Relaxed structures from a DFT study of these cases:
- H2 adsorbed on amorphous Ta2O5 with 4.7 OH per nm², carrying the product of O-H* + Ru(dmpd)2 → O-Ru(dmpd)* + Hdmpd
- the reaction Ru(dmpd)* + H2 → RuH* + Hdmpd on amorphous Ta2O5 with 4.7 OH per nm², carrying the product of O-H* + Ru(dmpd)2 → O-Ru(dmpd)* + Hdmpd
- the reaction Ru(dmpd)* + H2 → RuH(dmpd)* + H* (with that H on an atom that held the fragment) on amorphous Ta2O5 with 4.7 OH per nm², carrying the product of O-H* + Ru(dmpd)2 → O-Ru(dmpd)* + Hdmpd

They can include metastable forms and reference structures, such as a clean host or a free molecule. Learned potentials proposed many of the starting structures, and made any amorphous part.

A slab (C7H22O66RuTa24), relaxed in r2SCAN+rVV10 with the first 49 atoms held:
120
Lattice="11.1278 0 0 -0.443 11.4116 0 0 0 30" pbc="T T F"
H 3.724 9.519 6
H 2.882 7.387 6.176
O 2.842 9.295 6.318
O 2.924 6.495 6.567
H 0.595 9.244 6.573
H 1.854 0.684 7.546
O 0.745 9.534 7.479
H 6.773 5.905 7.679
O 9.882 7.999 7.74
O 7.698 6.181 7.752
O 4.599 10.291 7.785
O 2.536 0.328 8.125
O 4.84 5.154 8.054
Ta 2.679 9.712 8.248
Ta 3.183 6.081 8.387
O 7.596 0.341 8.471
O 9.711 10.951 8.577
H 5.228 4.593 8.747
O 1.61 5.16 8.701
O 10.525 2.332 8.774
O 10.202 5.142 8.752
Ta 9.133 6.652 8.841
O 3.209 7.957 8.753
Ta 5.841 0.005 9.033
O 1.934 2.64 8.963
Ta 10.502 9.309 9.037
O 4.866 1.625 9.154
Ta 9.224 1.087 9.33
Ta 0.371 3.85 9.551
O 7.918 2.576 9.663
O 1.227 9.525 9.707
Ta 3.028 1.444 9.814
O 8.508 8.423 9.819
O 3.427 10.754 9.916
O -0.254 7.551 10.129
O 3.652 5.793 10.381
O 8.093 5.995 10.474
O 5.946 4.169 10.618
O 5.814 10.594 10.649
Ta 7.89 4.029 10.814
O 9.86 3.814 10.904
O 9.649 0.663 11.041
O 5.704 8.032 10.97
O 10.435 9.963 11.014
O 1.763 1.004 11.234
O 3.557 2.826 11.165
O 1.224 3.877 11.188
Ta 7.494 7.897 11.373
O 2.809 8.551 11.393
Ta 4.331 4.615 11.55
Ta 0.824 8.448 11.526
Ta 4.388 9.506 11.637
Ta -0.21 11.41 12.218
O 1.215 6.732 12.339
O 7.71 9.409 12.468
O 3.752 11.214 12.517
O -0.045 2.03 12.557
O 8.014 3.518 12.587
Ta 1.956 2.704 12.716
O 10.233 8.101 12.727
O 1.001 9.989 12.719
O 2.927 4.588 12.946
O 5.376 5.537 12.874
Ta 10.048 3.597 12.973
O 9.975 5.437 13.01
O 7.716 6.832 13.001
O 4.819 9 13.345
O 3.539 2.274 13.727
O 9.701 11.109 13.694
O 1.608 0.86 13.765
O 0.801 3.913 13.844
Ta 1.734 5.869 13.938
Ta 3.452 0.336 14.092
Ta 9.668 7.032 14.092
O 3.04 7.148 14.198
Ta 8.192 10.166 14.16
O 6.717 11.333 14.246
Ta 6.495 5.969 14.315
O 9.399 3.175 14.747
O 0.179 6.677 14.913
O 8.663 8.497 14.973
O 2.877 10.059 15.05
O 6.298 4.281 15.21
O 8.334 5.699 15.17
Ta 3.965 8.499 15.228
O 5.659 7.243 15.272
O 4.816 0.778 15.465
O 2.366 5.14 15.771
Ta 8.015 3.772 15.86
H 2.157 4.206 15.883
Ta 6.52 0.349 16.07
O 5.448 9.7 16.11
O 8.001 10.767 16.175
O 7.352 2.049 16.277
H 6.129 9.103 16.441
H 4.35 3.319 16.766
O 3.362 7.73 16.756
H 8.405 10.328 16.927
H 2.171 2.565 17.189
Ru 3.422 5.827 17.488
C 4.387 3.957 17.648
O 8.553 4.269 17.606
H 8.854 5.149 17.845
O 6.333 0.147 17.97
H 5.383 4.04 18.067
C 2.091 2.989 18.195
H 1.109 3.452 18.306
H 5.47 10.818 18.411
C 3.219 3.949 18.463
H 5.315 7.419 18.72
C 4.968 6.39 18.807
H 2.147 2.141 18.884
H 5.769 5.663 18.867
C 2.972 5.024 19.374
C 3.74 6.236 19.51
H 3.368 8.334 19.705
H 1.975 5.05 19.81
H 1.993 7.326 20.172
C 3.081 7.402 20.194
H 3.399 7.458 21.24

A slab (C7H24O66RuTa24), relaxed in r2SCAN+rVV10 with the first 49 atoms held:
122
Lattice="11.1278 0 0 -0.443 11.4116 0 0 0 30" pbc="T T F"
H 3.724 9.519 6
H 2.882 7.387 6.176
O 2.842 9.295 6.318
O 2.924 6.495 6.567
H 0.595 9.244 6.573
H 1.854 0.684 7.546
O 0.745 9.534 7.479
H 6.773 5.905 7.679
O 9.882 7.999 7.74
O 7.698 6.181 7.752
O 4.599 10.291 7.785
O 2.536 0.328 8.125
O 4.84 5.154 8.054
Ta 2.679 9.712 8.248
Ta 3.183 6.081 8.387
O 7.596 0.341 8.471
O 9.711 10.951 8.577
H 5.228 4.593 8.747
O 1.61 5.16 8.701
O 10.525 2.332 8.774
O 10.202 5.142 8.752
Ta 9.133 6.652 8.841
O 3.209 7.957 8.753
Ta 5.841 0.005 9.033
O 1.934 2.64 8.963
Ta 10.502 9.309 9.037
O 4.866 1.625 9.154
Ta 9.224 1.087 9.33
Ta 0.371 3.85 9.551
O 7.918 2.576 9.663
O 1.227 9.525 9.707
Ta 3.028 1.444 9.814
O 8.508 8.423 9.819
O 3.427 10.754 9.916
O -0.254 7.551 10.129
O 3.652 5.793 10.381
O 8.093 5.995 10.474
O 5.946 4.169 10.618
O 5.814 10.594 10.649
Ta 7.89 4.029 10.814
O 9.86 3.814 10.904
O 9.649 0.663 11.041
O 5.704 8.032 10.97
O 10.435 9.963 11.014
O 1.763 1.004 11.234
O 3.557 2.826 11.165
O 1.224 3.877 11.188
Ta 7.494 7.897 11.373
O 2.809 8.551 11.393
Ta 0.824 8.45 11.525
Ta 4.331 4.615 11.55
Ta 4.388 9.506 11.637
Ta -0.21 11.41 12.218
O 1.215 6.735 12.342
O 7.707 9.409 12.468
O 3.751 11.212 12.517
O -0.044 2.03 12.557
O 8.015 3.518 12.587
Ta 1.957 2.703 12.717
O 10.229 8.101 12.722
O 1 9.988 12.72
O 2.926 4.588 12.948
O 5.378 5.53 12.879
Ta 10.049 3.598 12.97
O 9.98 5.437 13.006
O 7.715 6.83 13
O 4.818 8.998 13.345
O 3.54 2.273 13.725
O 9.699 11.11 13.693
O 1.607 0.859 13.765
O 0.801 3.912 13.846
Ta 1.732 5.867 13.938
Ta 3.451 0.333 14.093
Ta 9.663 7.034 14.088
O 3.044 7.139 14.203
Ta 8.19 10.168 14.16
O 6.715 11.336 14.246
Ta 6.495 5.965 14.32
O 9.399 3.174 14.746
O 0.174 6.68 14.913
O 8.662 8.498 14.971
O 2.877 10.056 15.047
O 6.297 4.289 15.229
O 8.34 5.694 15.163
Ta 3.966 8.496 15.229
O 5.66 7.244 15.273
O 4.813 0.777 15.465
O 2.339 5.145 15.783
Ta 8.023 3.77 15.865
H 2.109 4.217 15.905
Ta 6.518 0.35 16.071
O 5.448 9.699 16.109
O 7.999 10.767 16.175
O 7.349 2.05 16.277
H 6.13 9.103 16.44
H 4.322 3.313 16.768
O 3.359 7.733 16.758
H 8.401 10.323 16.926
H 2.134 2.582 17.204
Ru 3.417 5.829 17.49
H -0.206 6.34 17.467
C 4.369 3.952 17.649
O 8.575 4.267 17.602
H 9.058 5.076 17.796
O 6.331 0.147 17.97
H 5.368 4.029 18.061
C 2.068 3.005 18.211
H 10.692 6.406 18.175
H 1.091 3.477 18.333
H 5.472 10.818 18.414
C 3.206 3.957 18.47
H 5.331 7.41 18.705
C 4.976 6.385 18.797
H 2.123 2.156 18.899
H 5.773 5.652 18.852
C 2.972 5.036 19.38
C 3.752 6.241 19.508
H 3.394 8.342 19.696
H 1.979 5.071 19.822
H 2.018 7.345 20.18
C 3.107 7.415 20.192
H 3.433 7.475 21.235

A slab (C7H24O66RuTa24), relaxed in r2SCAN+rVV10 with the first 49 atoms held:
122
Lattice="11.1278 0 0 -0.443 11.4116 0 0 0 30" pbc="T T F"
H 3.724 9.519 6
H 2.882 7.387 6.176
O 2.842 9.295 6.318
O 2.924 6.495 6.567
H 0.595 9.244 6.573
H 1.854 0.684 7.546
O 0.745 9.534 7.479
H 6.773 5.905 7.679
O 9.882 7.999 7.74
O 7.698 6.181 7.752
O 4.599 10.291 7.785
O 2.536 0.328 8.125
O 4.84 5.154 8.054
Ta 2.679 9.712 8.248
Ta 3.183 6.081 8.387
O 7.596 0.341 8.471
O 9.711 10.951 8.577
H 5.228 4.593 8.747
O 1.61 5.16 8.701
O 10.525 2.332 8.774
O 10.202 5.142 8.752
Ta 9.133 6.652 8.841
O 3.209 7.957 8.753
Ta 5.841 0.005 9.033
O 1.934 2.64 8.963
Ta 10.502 9.309 9.037
O 4.866 1.625 9.154
Ta 9.224 1.087 9.33
Ta 0.371 3.85 9.551
O 7.918 2.576 9.663
O 1.227 9.525 9.707
Ta 3.028 1.444 9.814
O 8.508 8.423 9.819
O 3.427 10.754 9.916
O -0.254 7.551 10.129
O 3.652 5.793 10.381
O 8.093 5.995 10.474
O 5.946 4.169 10.618
O 5.814 10.594 10.649
Ta 7.89 4.029 10.814
O 9.86 3.814 10.904
O 9.649 0.663 11.041
O 5.704 8.032 10.97
O 10.435 9.963 11.014
O 1.763 1.004 11.234
O 3.557 2.826 11.165
O 1.224 3.877 11.188
Ta 7.494 7.897 11.373
O 2.809 8.551 11.393
Ta 4.33 4.613 11.548
Ta 0.822 8.445 11.528
Ta 4.386 9.512 11.637
Ta -0.21 11.409 12.217
O 1.212 6.73 12.336
O 7.709 9.401 12.475
O 3.751 11.216 12.51
O -0.049 2.028 12.552
O 8.011 3.515 12.586
Ta 1.951 2.707 12.717
O 10.233 8.097 12.728
O 1 9.989 12.718
O 2.924 4.594 12.943
O 5.376 5.532 12.874
Ta 10.047 3.592 12.973
O 9.97 5.432 13.003
O 7.714 6.829 13.003
O 4.84 9.025 13.356
O 3.532 2.28 13.716
O 9.697 11.105 13.692
O 1.6 0.863 13.764
O 0.796 3.915 13.845
Ta 1.746 5.873 13.94
Ta 3.442 0.336 14.087
Ta 9.671 7.02 14.089
O 3.025 7.182 14.185
Ta 8.203 10.148 14.172
O 6.693 11.302 14.24
Ta 6.493 5.965 14.313
O 9.39 3.149 14.741
O 0.179 6.664 14.916
O 8.682 8.487 14.977
O 2.868 10.054 15.012
O 6.286 4.273 15.211
O 8.332 5.679 15.17
Ta 3.986 8.506 15.212
O 5.646 7.238 15.256
O 4.798 0.802 15.454
Ta 8.004 3.75 15.849
O 2.403 5.178 15.762
H 2.164 4.258 15.914
Ta 6.5 0.322 16.035
O 5.367 9.753 16.219
O 8.017 10.767 16.159
O 7.329 2.033 16.283
O 3.365 7.761 16.747
H 3.095 2.637 16.769
H 8.298 10.209 16.889
H 4.855 4.102 17.147
H 5.471 9.467 17.135
H 1.533 2.791 17.628
O 8.552 4.233 17.599
C 2.621 2.776 17.745
Ru 3.016 6.011 17.675
H 8.823 5.126 17.826
O 6.42 0.082 17.972
C 4.432 4.55 18.045
H 2.836 10.019 18.091
H 2.88 1.888 18.33
C 3.151 4.012 18.421
H 6.853 0.719 18.544
H 3.099 10.599 18.477
H 5.18 4.824 18.781
C 2.278 4.763 19.248
H 1.257 4.394 19.323
C 3.755 6.761 19.506
H 3.746 7.841 19.629
C 2.493 6.122 19.68
H 0.367 6.526 19.688
H 4.681 6.295 19.823
H 1.399 7.953 19.899
C 1.288 6.896 20.142
H 1.185 6.816 21.229

A slab (C7H22O66RuTa24), relaxed in r2SCAN+rVV10 with the first 49 atoms held:
120
Lattice="11.1278 0 0 -0.443 11.4116 0 0 0 30" pbc="T T F"
H 3.724 9.519 6
H 2.882 7.387 6.176
O 2.842 9.295 6.318
O 2.924 6.495 6.567
H 0.595 9.244 6.573
H 1.854 0.684 7.546
O 0.745 9.534 7.479
H 6.773 5.905 7.679
O 9.882 7.999 7.74
O 7.698 6.181 7.752
O 4.599 10.292 7.785
O 2.536 0.328 8.125
O 4.84 5.154 8.054
Ta 2.679 9.712 8.248
Ta 3.183 6.081 8.387
O 7.596 0.341 8.471
O 9.711 10.951 8.577
H 5.228 4.592 8.747
O 1.61 5.16 8.701
O 10.525 2.332 8.774
O 10.202 5.142 8.752
Ta 9.133 6.652 8.841
O 3.209 7.957 8.753
Ta 5.841 0.005 9.033
O 1.934 2.64 8.963
Ta 10.502 9.309 9.037
O 4.866 1.625 9.154
Ta 9.224 1.087 9.33
Ta 0.372 3.85 9.551
O 7.918 2.576 9.663
O 1.227 9.526 9.707
Ta 3.028 1.444 9.814
O 8.508 8.423 9.819
O 3.427 10.754 9.916
O -0.254 7.551 10.128
O 3.652 5.792 10.381
O 8.093 5.994 10.474
O 5.946 4.169 10.618
O 5.814 10.594 10.649
Ta 7.89 4.029 10.814
O 9.86 3.814 10.904
O 9.649 0.663 11.041
O 5.704 8.032 10.97
O 10.435 9.963 11.014
O 1.763 1.004 11.234
O 3.557 2.826 11.165
O 1.224 3.877 11.188
Ta 7.494 7.897 11.373
O 2.809 8.551 11.393
Ta 4.33 4.613 11.549
Ta 0.824 8.444 11.528
Ta 4.386 9.509 11.634
Ta -0.205 11.408 12.215
O 1.208 6.73 12.339
O 7.714 9.41 12.466
O 3.756 11.224 12.505
O -0.046 2.03 12.558
O 8.014 3.514 12.586
Ta 1.952 2.71 12.718
O 10.229 8.103 12.732
O 1.002 9.988 12.719
O 2.923 4.596 12.941
O 5.374 5.524 12.885
Ta 10.048 3.597 12.971
O 9.962 5.438 13.008
O 7.702 6.836 13.008
O 4.822 9.012 13.344
O 3.542 2.291 13.727
O 9.711 11.106 13.697
O 1.616 0.866 13.76
O 0.797 3.918 13.843
Ta 1.746 5.874 13.945
Ta 3.464 0.353 14.082
Ta 9.666 7.029 14.093
O 3.026 7.184 14.182
Ta 8.202 10.163 14.158
O 6.735 11.34 14.244
Ta 6.483 5.969 14.325
O 9.397 3.172 14.746
O 0.176 6.669 14.92
O 8.661 8.493 14.978
O 2.881 10.084 15.04
O 6.292 4.285 15.238
O 8.327 5.697 15.174
Ta 3.96 8.519 15.221
O 5.629 7.228 15.29
O 4.84 0.784 15.446
O 2.417 5.177 15.753
Ta 8.024 3.773 15.866
H 2.205 4.254 15.919
Ta 6.534 0.349 16.066
O 5.457 9.701 16.103
O 8.012 10.767 16.177
O 7.36 2.051 16.29
H 6.13 9.101 16.445
H 3.9 3.005 16.653
O 3.297 7.796 16.745
H 8.41 10.317 16.925
H 5.224 4.815 17.389
H 2.393 2.523 17.481
C 3.415 2.886 17.626
O 8.599 4.264 17.6
Ru 2.887 6.089 17.704
H 8.843 5.159 17.848
O 6.317 0.145 17.966
H 3.974 2.105 18.151
C 4.585 5.067 18.234
C 3.469 4.168 18.407
H 5.461 10.804 18.394
H 1.461 3.937 19.096
C 2.333 4.584 19.147
H 5.132 5.466 19.082
H -0.032 5.674 19.432
C 2.108 5.924 19.619
C 3.156 6.901 19.621
H 0.505 7.35 19.683
H 2.823 7.928 19.759
C 0.691 6.308 19.949
H 4.12 6.699 20.075
H 0.517 6.212 21.025

A slab (C7H24O66RuTa24), relaxed in r2SCAN+rVV10 with the first 49 atoms held:
122
Lattice="11.1278 0 0 -0.443 11.4116 0 0 0 30" pbc="T T F"
H 3.724 9.519 6
H 2.882 7.387 6.176
O 2.842 9.295 6.318
O 2.924 6.495 6.567
H 0.595 9.244 6.573
H 1.854 0.684 7.546
O 0.745 9.534 7.479
H 6.773 5.905 7.679
O 9.882 7.999 7.74
O 7.698 6.181 7.752
O 4.599 10.291 7.785
O 2.536 0.328 8.125
O 4.84 5.154 8.054
Ta 2.679 9.712 8.248
Ta 3.183 6.081 8.387
O 7.596 0.341 8.471
O 9.711 10.951 8.577
H 5.228 4.593 8.747
O 1.61 5.16 8.701
O 10.525 2.332 8.774
O 10.202 5.142 8.752
Ta 9.133 6.652 8.841
O 3.209 7.957 8.753
Ta 5.841 0.005 9.033
O 1.934 2.64 8.963
Ta 10.502 9.309 9.037
O 4.866 1.625 9.154
Ta 9.224 1.087 9.33
Ta 0.371 3.85 9.551
O 7.918 2.576 9.663
O 1.227 9.525 9.707
Ta 3.028 1.444 9.814
O 8.508 8.423 9.819
O 3.427 10.754 9.916
O -0.254 7.551 10.129
O 3.652 5.793 10.381
O 8.093 5.995 10.474
O 5.946 4.169 10.618
O 5.814 10.594 10.649
Ta 7.89 4.029 10.814
O 9.86 3.814 10.904
O 9.649 0.663 11.041
O 5.704 8.032 10.97
O 10.435 9.963 11.014
O 1.763 1.004 11.234
O 3.557 2.826 11.165
O 1.224 3.877 11.188
Ta 7.494 7.897 11.373
O 2.809 8.551 11.393
Ta 4.332 4.612 11.544
Ta 0.83 8.443 11.524
Ta 4.385 9.519 11.635
Ta -0.203 11.408 12.215
O 1.211 6.697 12.294
O 7.73 9.406 12.466
O 3.753 11.244 12.501
O -0.053 2.03 12.559
O 8.009 3.511 12.586
Ta 1.941 2.716 12.718
O 1.009 9.991 12.712
O 10.263 8.101 12.756
O 2.923 4.604 12.928
O 5.371 5.532 12.881
Ta 10.046 3.6 12.977
O 9.942 5.443 12.994
O 7.705 6.842 13.015
O 4.824 9.042 13.346
O 9.717 11.105 13.7
O 1.616 0.871 13.752
O 3.521 2.318 13.755
O 0.789 3.935 13.824
Ta 1.763 5.896 13.914
Ta 3.465 0.369 14.083
Ta 9.676 7.016 14.097
O 2.938 7.314 14.134
Ta 8.212 10.155 14.163
O 6.734 11.32 14.237
Ta 6.468 5.985 14.327
O 9.404 3.197 14.757
O 0.191 6.613 14.923
O 8.678 8.484 14.981
O 2.873 10.122 15.058
O 8.318 5.707 15.181
Ta 3.944 8.541 15.223
O 6.265 4.312 15.255
O 5.601 7.257 15.26
O 4.845 0.808 15.445
O 2.68 5.189 15.618
H 2.902 4.254 15.677
Ta 8.003 3.796 15.857
Ta 6.535 0.349 16.051
O 5.425 9.728 16.142
O 7.37 2.054 16.228
O 8.015 10.756 16.174
H 0.29 3.505 16.635
H 6.062 9.136 16.562
O 3.282 7.778 16.726
H 1.855 2.736 16.928
H 8.382 10.272 16.919
H 7.612 7.893 17.307
C 1.002 3.219 17.411
Ru 2.262 6.2 17.473
O 8.505 4.254 17.625
H 10.348 7.581 17.661
H 10.69 5.33 17.941
O 6.385 0.204 17.968
H 0.534 2.457 18.044
H 7.274 7.982 17.967
H 3.514 3.864 18.136
C 1.447 4.389 18.248
H 0.346 8.801 18.289
H 8.458 3.657 18.377
C 0.522 5.452 18.435
H 5.507 10.9 18.433
C -0.164 7.864 18.518
C 2.825 4.563 18.614
C 0.838 6.793 18.861
C 2.126 7.124 19.368
H 10.299 8.045 19.369
H 2.351 8.187 19.405
H 3.129 4.823 19.621
H 2.601 6.549 20.153

A slab (C7H24O66RuTa24), relaxed in r2SCAN+rVV10 with the first 49 atoms held:
122
Lattice="11.1278 0 0 -0.443 11.4116 0 0 0 30" pbc="T T F"
H 3.724 9.519 6
H 2.882 7.387 6.176
O 2.842 9.295 6.318
O 2.924 6.495 6.567
H 0.595 9.244 6.573
H 1.854 0.684 7.546
O 0.745 9.534 7.479
H 6.773 5.905 7.679
O 9.882 7.999 7.74
O 7.698 6.181 7.752
O 4.599 10.291 7.785
O 2.536 0.328 8.125
O 4.84 5.154 8.054
Ta 2.679 9.712 8.248
Ta 3.183 6.081 8.387
O 7.596 0.341 8.471
O 9.711 10.951 8.577
H 5.228 4.593 8.747
O 1.61 5.16 8.701
O 10.525 2.332 8.774
O 10.202 5.142 8.752
Ta 9.133 6.652 8.841
O 3.209 7.957 8.753
Ta 5.841 0.005 9.033
O 1.934 2.64 8.963
Ta 10.502 9.309 9.037
O 4.866 1.625 9.154
Ta 9.224 1.087 9.33
Ta 0.371 3.85 9.551
O 7.918 2.576 9.663
O 1.227 9.525 9.707
Ta 3.028 1.444 9.814
O 8.508 8.423 9.819
O 3.427 10.754 9.916
O -0.254 7.551 10.129
O 3.652 5.793 10.381
O 8.093 5.995 10.474
O 5.946 4.169 10.618
O 5.814 10.594 10.649
Ta 7.89 4.029 10.814
O 9.86 3.814 10.904
O 9.649 0.663 11.041
O 5.704 8.032 10.97
O 10.435 9.963 11.014
O 1.763 1.004 11.234
O 3.557 2.826 11.165
O 1.224 3.877 11.188
Ta 7.494 7.897 11.373
O 2.809 8.551 11.393
Ta 4.331 4.608 11.541
Ta 0.831 8.442 11.523
Ta 4.383 9.526 11.639
Ta -0.2 11.408 12.214
O 1.214 6.686 12.273
O 7.73 9.399 12.474
O 3.757 11.251 12.505
O -0.059 2.029 12.562
O 8.007 3.508 12.585
Ta 1.936 2.721 12.72
O 1.01 9.992 12.708
O 10.277 8.096 12.766
O 2.914 4.614 12.909
O 5.375 5.516 12.885
Ta 10.042 3.595 12.981
O 9.94 5.441 12.99
O 7.709 6.84 13.015
O 4.83 9.057 13.358
O 9.719 11.1 13.701
O 1.619 0.877 13.75
O 3.513 2.34 13.76
O 0.783 3.938 13.825
Ta 1.769 5.909 13.901
Ta 3.47 0.382 14.09
Ta 9.683 7.003 14.101
O 2.883 7.377 14.132
Ta 8.225 10.143 14.174
O 6.727 11.307 14.241
Ta 6.474 5.982 14.323
O 9.387 3.191 14.757
O 0.197 6.587 14.935
O 8.696 8.476 14.983
O 2.869 10.136 15.048
O 8.317 5.705 15.186
O 5.592 7.258 15.232
Ta 3.949 8.55 15.223
O 6.271 4.305 15.262
O 4.848 0.845 15.438
H 3.114 4.277 15.514
O 2.809 5.191 15.523
Ta 7.995 3.777 15.873
Ta 6.531 0.33 16.038
O 5.358 9.775 16.227
O 8.034 10.749 16.164
O 7.361 2.041 16.287
H 1.049 2.971 16.645
O 3.295 7.761 16.717
H 2.786 2.631 16.824
H 8.304 10.186 16.895
H 5.511 9.468 17.129
H 7.516 7.793 17.299
C 1.868 2.881 17.363
Ru 2.385 6.094 17.425
O 8.546 4.261 17.621
H 10.306 6.762 17.666
H 8.677 5.169 17.911
O 6.455 0.09 17.973
H 1.656 2.032 18.019
H 4.175 4.128 17.966
H -0.019 4.572 17.988
H 7.441 7.829 18.041
C 2.05 4.128 18.187
C 0.906 4.927 18.437
H 6.897 0.717 18.55
C 3.365 4.631 18.497
H -0.091 8.158 18.462
C 10.798 7.101 18.582
C 0.915 6.302 18.87
C 2.104 6.928 19.347
H 10.091 7.016 19.416
H 2.066 8.013 19.409
H 3.644 4.929 19.502
H 2.727 6.47 20.105

A slab (C7H22O66RuTa24), relaxed in r2SCAN+rVV10 with the first 49 atoms held:
120
Lattice="11.1278 0 0 -0.443 11.4116 0 0 0 30" pbc="T T F"
H 3.724 9.519 6
H 2.882 7.387 6.176
O 2.842 9.295 6.318
O 2.924 6.495 6.567
H 0.595 9.244 6.573
H 1.854 0.684 7.546
O 0.745 9.534 7.479
H 6.773 5.905 7.679
O 9.882 7.999 7.74
O 7.698 6.181 7.752
O 4.599 10.292 7.785
O 2.536 0.328 8.125
O 4.84 5.154 8.054
Ta 2.679 9.712 8.248
Ta 3.183 6.081 8.387
O 7.596 0.341 8.471
O 9.711 10.951 8.577
H 5.228 4.592 8.747
O 1.61 5.16 8.701
O 10.525 2.332 8.774
O 10.202 5.142 8.752
Ta 9.133 6.652 8.841
O 3.209 7.957 8.753
Ta 5.841 0.005 9.033
O 1.934 2.64 8.963
Ta 10.502 9.309 9.037
O 4.866 1.625 9.154
Ta 9.224 1.087 9.33
Ta 0.372 3.85 9.551
O 7.918 2.576 9.663
O 1.227 9.526 9.707
Ta 3.028 1.444 9.814
O 8.508 8.423 9.819
O 3.427 10.754 9.916
O -0.254 7.551 10.128
O 3.652 5.792 10.381
O 8.093 5.994 10.474
O 5.946 4.169 10.618
O 5.814 10.594 10.649
Ta 7.89 4.029 10.814
O 9.86 3.814 10.904
O 9.649 0.663 11.041
O 5.704 8.032 10.97
O 10.435 9.963 11.014
O 1.763 1.004 11.234
O 3.557 2.826 11.165
O 1.224 3.877 11.188
Ta 7.494 7.897 11.373
O 2.809 8.551 11.393
Ta 4.333 4.613 11.546
Ta 0.828 8.446 11.524
Ta 4.386 9.515 11.634
Ta -0.206 11.41 12.215
O 1.209 6.711 12.312
O 7.725 9.408 12.463
O 3.753 11.236 12.499
O -0.051 2.03 12.558
O 8.01 3.51 12.586
Ta 1.946 2.712 12.717
O 10.248 8.102 12.745
O 1.005 9.99 12.714
O 2.926 4.599 12.939
O 5.369 5.54 12.879
Ta 10.045 3.598 12.978
O 9.949 5.44 13
O 7.702 6.841 13.012
O 4.824 9.032 13.345
O 3.529 2.302 13.738
O 9.714 11.107 13.699
O 1.612 0.868 13.755
O 0.793 3.928 13.832
Ta 1.756 5.883 13.921
Ta 3.46 0.358 14.079
Ta 9.67 7.021 14.094
O 2.979 7.257 14.149
Ta 8.209 10.156 14.158
O 6.728 11.318 14.236
Ta 6.468 5.985 14.328
O 9.402 3.189 14.756
O 0.185 6.637 14.918
O 8.669 8.487 14.977
O 2.871 10.102 15.044
O 6.262 4.305 15.239
O 8.316 5.7 15.174
Ta 3.947 8.529 15.223
O 5.612 7.253 15.28
O 4.832 0.792 15.449
O 2.56 5.201 15.696
Ta 7.995 3.791 15.849
H 2.608 4.249 15.826
Ta 6.528 0.344 16.05
O 5.433 9.714 16.135
O 7.36 2.049 16.223
O 8.011 10.755 16.172
H 6.105 9.113 16.477
H 0.153 3.664 16.677
O 3.264 7.797 16.731
H 8.4 10.29 16.917
H 1.627 2.813 17.166
C 0.771 3.385 17.533
Ru 2.139 6.313 17.504
H 10.263 7.822 17.512
O 8.47 4.252 17.622
H 10.518 5.571 17.898
O 6.377 0.195 17.965
H 0.308 9.021 18.092
H 0.193 2.7 18.162
H 3.271 3.975 18.337
C 1.222 4.578 18.333
H 8.417 3.656 18.374
C 0.333 5.683 18.425
C -0.254 8.126 18.366
H 5.526 10.873 18.428
C 2.591 4.72 18.75
C 0.687 7.031 18.798
H 10.204 8.392 19.191
C 1.967 7.334 19.345
H 2.236 8.387 19.339
H 2.861 5.017 19.757
H 2.38 6.781 20.18

A slab (H12O66RuTa24), relaxed in r2SCAN+rVV10 with the first 49 atoms held:
103
Lattice="11.1278 0 0 -0.443 11.4116 0 0 0 30" pbc="T T F"
H 3.724 9.519 6
H 2.882 7.387 6.176
O 2.842 9.295 6.318
O 2.924 6.495 6.567
H 0.595 9.244 6.573
H 1.854 0.684 7.546
O 0.745 9.534 7.479
H 6.773 5.905 7.679
O 9.882 7.999 7.74
O 7.698 6.181 7.752
O 4.599 10.292 7.785
O 2.536 0.328 8.125
O 4.84 5.154 8.054
Ta 2.679 9.712 8.248
Ta 3.183 6.081 8.387
O 7.596 0.341 8.471
O 9.711 10.951 8.577
H 5.228 4.592 8.747
O 1.61 5.16 8.701
O 10.525 2.332 8.774
O 10.202 5.142 8.752
Ta 9.133 6.652 8.841
O 3.209 7.957 8.753
Ta 5.841 0.005 9.033
O 1.934 2.64 8.963
Ta 10.502 9.309 9.037
O 4.866 1.625 9.154
Ta 9.224 1.087 9.33
Ta 0.372 3.85 9.551
O 7.918 2.576 9.663
O 1.227 9.526 9.707
Ta 3.028 1.444 9.814
O 8.508 8.423 9.819
O 3.427 10.754 9.916
O -0.254 7.551 10.128
O 3.652 5.792 10.381
O 8.093 5.994 10.474
O 5.946 4.169 10.618
O 5.814 10.594 10.649
Ta 7.89 4.029 10.814
O 9.86 3.814 10.904
O 9.649 0.663 11.041
O 5.704 8.032 10.97
O 10.435 9.963 11.014
O 1.763 1.004 11.234
O 3.557 2.826 11.165
O 1.224 3.877 11.188
Ta 7.494 7.897 11.373
O 2.809 8.551 11.393
Ta 0.82 8.431 11.544
Ta 4.334 4.616 11.554
Ta 4.377 9.522 11.613
Ta -0.212 11.407 12.219
O 1.214 6.759 12.422
O 7.715 9.412 12.463
O 3.77 11.231 12.488
O -0.055 2.027 12.559
O 8.01 3.521 12.585
Ta 1.951 2.718 12.712
O 0.997 9.988 12.716
O 10.23 8.113 12.759
O 2.928 4.578 12.921
O 5.395 5.509 12.9
Ta 10.052 3.601 12.968
O 9.956 5.454 13.03
O 7.702 6.854 13.025
O 4.814 9.016 13.336
O 3.558 2.301 13.704
O 9.692 11.108 13.698
O 1.619 0.874 13.754
O 0.772 3.941 13.798
Ta 1.794 5.848 14.002
Ta 3.469 0.377 14.063
Ta 9.682 7.025 14.113
O 3.209 7.059 14.078
Ta 8.19 10.148 14.164
Ta 6.48 5.994 14.347
O 6.677 11.265 14.261
O 9.387 3.181 14.738
O 0.197 6.7 15.014
O 8.65 8.479 14.98
O 2.877 10.08 14.951
Ta 3.938 8.513 15.13
O 8.323 5.693 15.183
O 6.263 4.321 15.277
O 5.617 7.24 15.338
O 4.803 0.781 15.472
O 2.538 4.686 15.619
H 3.454 4.442 15.796
Ta 8.004 3.763 15.857
Ta 6.497 0.328 16.079
O 7.331 2.03 16.223
O 5.333 9.668 16.176
O 7.961 10.727 16.187
O 2.879 7.803 16.487
H 6.032 9.069 16.465
Ru 1.831 6.206 16.646
H 8.379 10.315 16.946
O 8.586 4.196 17.596
H 2.918 5.735 17.671
H 8.903 5.048 17.904
O 6.332 0.154 17.978
H 5.466 10.85 18.455
